{"formula": "film of a-SiO1.71N0.19 on GaN", "xc": "dielectric-dependent PBE0", "remark": "a learned potential made the glass", "theoretical gate dielectric bandgap [eV]": 8.55}
{"formula": "a-Al2O3/AlLu interface", "xc": "r2SCAN", "remark": "a learned potential made the glass", "vacuum WF of the gate electrode with the dielectric removed [eV]": 3.06, "work of separation W_sep without relaxation [J m-2]": 2.75}
{"formula": "rock salt-type NaCl(001) with a Rh(111) overlayer", "xc": "r2SCAN+rVV10 with HSE06 band edges", "Φ_Bn [eV]": 2.96}
{"formula": "Ag2O3(010) grown on InP(110)", "xc": "r2SCAN+rVV10", "interface separation energy [J m-2]": 4.30, "shortest nearest-neighbour distance across the interface [Å]": 1.51, "interface dipole Δ [eV]": 0.783}
{"formula": "BaMoO3(110) grown on InP(110)", "xc": "r2SCAN+rVV10", "shortest nearest-neighbour distance across the interface [Å]": 2.24, "interface dipole Δ [eV]": -0.903}
{"formula": "LaTiGe3", "sg": "P6_3/mmc, hexagonal", "xc": "r2SCAN", "K_0 [GPa]": 97}
{"formula": "Fe(110) grown on AlGaAs2(100) [zincblende (110)]", "xc": "r2SCAN+rVV10", "shortest nearest-neighbour distance across the interface [Å]": 2.43, "interface dipole Δ [eV]": 0.655}
{"formula": "Pnma Sb2S3(100) on R-3m Bi2Te2Se(0001)", "xc": "r2SCAN+rVV10", "interface separation energy [J m-2]": 0.222, "shortest nearest-neighbour distance across the interface [Å]": 3.55, "interface dipole Δ [eV]": 0.0700}
{"formula": "Fm-3m K2SiF6(111) on P42/mnm SnO2(101)", "xc": "r2SCAN+rVV10 with HSE06 band edges", "valence band lineup (K2SiF6 measured from SnO2) [eV]": -1.24, "conduction band lineup (K2SiF6 measured from SnO2) [eV]": 6.11}
{"formula": "Ho2O2Se(01-11)/hexagonal Si3N4(10-10) heterostructure, fit 2", "xc": "r2SCAN+rVV10 with HSE06 band edges", "remark": "4f levels left out", "valence band lineup (Ho2O2Se measured from Si3N4) [eV]": 1.02, "conduction band lineup (Ho2O2Se measured from Si3N4) [eV]": -1.81}
{"formula": "Au(100) grown on CuNbO3(110)", "xc": "r2SCAN+rVV10", "shortest nearest-neighbour distance across the interface [Å]": 2.55, "interface dipole Δ [eV]": 0.169}
{"formula": "TaAlB", "sg": "Cmcm, orthorhombic", "xc": "r2SCAN", "calculated density [g/cm³]": 9.73, "decomposition energy ΔE_d (compound minus competing phases) [meV atom⁻¹]": 58, "energy of cohesion [eV/atom]": 6.46, "DOS(E_F) [per eV per atom]": 0.32}
{"formula": "Ba3Nb2O8(01-12)/Ag2O(110) heterostructure", "xc": "r2SCAN+rVV10 with HSE06 band edges", "valence band lineup (Ba3Nb2O8 measured from Ag2O) [eV]": -1.67, "conduction band lineup (Ba3Nb2O8 measured from Ag2O) [eV]": 3.49}
{"formula": "AlGaP (37.5% Al)/AlP interface grown on GaP(001)", "xc": "HSE06 with spin–orbit coupling", "conduction band lineup (AlP measured from Al0.375Ga0.625P) [eV]": -0.391, "valence band lineup (Al0.375Ga0.625P measured from AlP) [eV]": 0.380, "theoretical energy gap of Al0.375Ga0.625P [eV]": 2.21, "theoretical energy gap of AlP [eV]": 2.20}
{"formula": "ZnPtF6(01-12) grown on Sr3P2O8(01-12), fit 2", "xc": "r2SCAN+rVV10", "interface separation energy [J m-2]": 0.903, "shortest nearest-neighbour distance across the interface [Å]": 1.92, "interface dipole Δ [eV]": 2.25}
{"formula": "Mg(0001)/cubic ZnS(110) interface", "xc": "r2SCAN+rVV10 with HSE06 band edges", "remark": "this method failed a lab check: a barrier's change between two metals on one substrate", "Φ_Bn [eV]": 1.20, "Φ_Bp [eV]": 2.21, "experiment": "Mg on ZnS: Schottky barrier for electrons 0.82 eV (298 K, vacuum-cleaved surface, photoresponse)"}
{"formula": "F-43m ZnSe(110) on C2/m Gd3BiO3(100)", "xc": "r2SCAN+rVV10", "interface separation energy [J m-2]": 1.11, "shortest nearest-neighbour distance across the interface [Å]": 2.00, "interface dipole Δ [eV]": 1.21}
{"formula": "MoSi2(001)/Ca3AsN(001) interface, fit 2", "xc": "r2SCAN+rVV10 with HSE06 band edges", "remark": "this method failed a lab check: a barrier's change between two metals on one substrate", "Φ_Bn [eV]": 1.54, "Φ_Bp [eV]": 0.0909}
{"formula": "β-MoTe2(001) grown on ZrC(100)", "xc": "r2SCAN+rVV10", "interface separation energy [J m-2]": 0.529, "shortest nearest-neighbour distance across the interface [Å]": 3.10, "work function of MoTe2 minus that of ZrC [eV]": 0.622}
{"formula": "a-Al2O3/AlAu interface", "xc": "r2SCAN with HSE06 band edges", "remark": "a learned potential made the glass; doubtful", "Φ_Bp [eV]": 4.32}
{"formula": "Nb(110) on HfO2(−111) (baddeleyite structure)", "xc": "r2SCAN+rVV10", "interface distance d_int [Å]": 1.53}
{"formula": "CoSn2(110)/rhombohedral LaAlO3(10-11) interface", "xc": "r2SCAN+rVV10 with HSE06 band edges", "remark": "this method failed a lab check: a barrier's change between two metals on one substrate", "Φ_Bn [eV]": 1.39, "Φ_Bp [eV]": 3.85}
{"formula": "CaSe(100)/CaMg2As2(10-11) heterostructure, fit 2", "xc": "r2SCAN+rVV10 with HSE06 band edges", "valence band lineup (CaSe measured from CaMg2As2) [eV]": -1.15, "conduction band lineup (CaSe measured from CaMg2As2) [eV]": -0.150}
{"formula": "I41/amd ScPO4(110) on P-1 CaGe2O5(10-1)", "xc": "r2SCAN+rVV10", "interface separation energy [J m-2]": 1.48, "shortest nearest-neighbour distance across the interface [Å]": 2.05, "interface dipole Δ [eV]": 2.00}
{"formula": "InGaAs (56.25% In)/In0.375Al0.25Ga0.375As interface grown on InP(001)", "xc": "HSE06 with spin–orbit coupling", "conduction band lineup (In0.375Al0.25Ga0.375As measured from In0.5625Ga0.4375As) [eV]": 0.298, "valence band lineup (In0.5625Ga0.4375As measured from In0.375Al0.25Ga0.375As) [eV]": 0.0984, "theoretical energy gap of In0.5625Ga0.4375As [eV]": 0.601, "theoretical energy gap of In0.375Al0.25Ga0.375As [eV]": 0.997}
{"formula": "Hg0.125Zn0.8125Mg0.0625Te/AlGaSb (50% Al) interface grown on GaSb(110)", "xc": "HSE06 with spin–orbit coupling", "remark": "this method failed a lab check: barrier for electrons", "conduction band lineup (Al0.5Ga0.5Sb measured from Hg0.125Zn0.8125Mg0.0625Te) [eV]": 0.0220}
{"formula": "TaMoN(001) grown on cubic ZnS(110)", "xc": "r2SCAN+rVV10", "remark": "this method failed a lab check: work of separation", "interface separation energy [J m-2]": 0.819}
{"formula": "InGaO3(0001)/Ta2O5(100) heterostructure", "xc": "r2SCAN+rVV10 with HSE06 band edges", "valence band lineup (InGaO3 measured from Ta2O5) [eV]": -0.486, "conduction band lineup (InGaO3 measured from Ta2O5) [eV]": -1.88}
{"formula": "CdTe(110) grown on AgInTe2(110)", "xc": "r2SCAN+rVV10", "interface separation energy [J m-2]": 0.739, "shortest nearest-neighbour distance across the interface [Å]": 2.76, "interface dipole Δ [eV]": -0.0860}
{"formula": "TbZn(100)/Cu2CdSnS4(001) interface", "xc": "r2SCAN+rVV10 with HSE06 band edges", "remark": "this method failed a lab check: a barrier's change between two metals on one substrate; 4f levels left out", "Φ_Bn [eV]": 0.0360, "Φ_Bp [eV]": 1.03}
{"formula": "CaTaB4", "sg": "Pbam, orthorhombic", "xc": "r2SCAN", "volume [Å^3/atom]": 11.0}
{"formula": "InAl2P3", "sg": "Imm2, orthorhombic", "xc": "r2SCAN+rVV10", "G-modulus [GPa]": 45, "Young's modulus of elasticity [GPa]": 114}